DFT results

| Compound | Theory | Remark | Binding energy of the free neutral atom to the sheet (positive if bound) [eV] |
|---|---|---|---|
| substrate-free 1L-WSi₂N₄ with one adsorbed H atom | HSE06 | not checked against measurements | 0.44 |
| adatom of Ni on free-standing puckered monolayer GeSe | HSE06 | the same atoms are lower as another defect; not checked against measurements | 2.29 |
| Ti_ad on free-standing 1L 2H-MoS₂ at ε_biax = −2% | rev-vdW-DF2 | the same atoms are lower as another defect; not checked against measurements | 2.68 |